NaCl(100)/MgSc$_{2}$S$_{4}$(100) | r2SCAN+rVV10 | W$_{sep}$ 0.296 J m-2 | shortest interatomic distance across the interface 2.60 Å | interface dipole barrier -1.67 eV
CaTiO$_{3}$(001) deposited on SrNb$_{2}$O$_{6}$(010) | r2SCAN+rVV10 with HSE06 band edges | VBO (CaTiO$_{3}$ relative to SrNb$_{2}$O$_{6}$) 0.191 eV | CBO (CaTiO$_{3}$ relative to SrNb$_{2}$O$_{6}$) -0.392 eV